Computed values

MACE-MPA-0 (machine-learned potential) gives Ru₂Co₂NiSi₁₀ [Cm, no. 8] an E_form of -0.40 eV per atom.
TPSS gives thortveitite-type Y₂Si₂O₇ (remark: doubtful: it includes the strain energy of another functional's geometry) an E_form of -3.32 eV per atom.
PBE+D3 gives TeSiO₄ [Cmmm, no. 65] (remark: doubtful: it includes the strain energy of another functional's geometry) an E_form of -1.42 eV per atom.
PBE predicts that FeCr₃C₄ [Pmmm, no. 47] has an E_form of 0.19 eV per atom.
MACE-MPA-0 (machine-learned potential) predicts that InGa₃AlAs₅ [C2, no. 5] (C2 order with 40% unlike pairs) has an E_form of -0.34 eV per atom.
PBE+U gives Eu2Ni3Al5 [Ibam] an E_form of -0.39 eV per atom.
PBEsol predicts that In2AlGaTe6 [P1] has an E_form of -0.28 eV per atom.
PET-OMat-S (machine-learned potential) gives Ni₂TaSi [P4mm, no. 99] an E_form of -0.30 eV per atom.
PBEsol gives HgZn₃S₂Te₂ [P3m1, no. 156] an E_form of -0.39 eV per atom.
PET-OMAD-S (machine-learned potential) gives Zn6GaSb [P-6m2] an E_form of 0.12 eV per atom.
LDA gives HFeSe₂ [Cmcm, no. 63] (remark: doubtful) an E_form of -0.12 eV per atom.
PBE gives Ge2BiSb3S8 [C222] an E_form of -0.16 eV per atom.